DFT results

compound  case  functional  effective coordination of Si atoms  mean bond length around Si [Å]  effective coordination of Hf atoms  mean bond length around Hf [Å]  effective coordination of Zr atoms  mean bond length around Zr [Å]
Hf0.75Zr0.25O2 + 3.12 at.% Si (cation basis), orthorhombic Pbca, antipolar  stress-free, one quasi-random Hf23Zr8SiO64 cell  r²SCAN+rVV10  4.7  1.768  6.8  2.132  6.8  2.145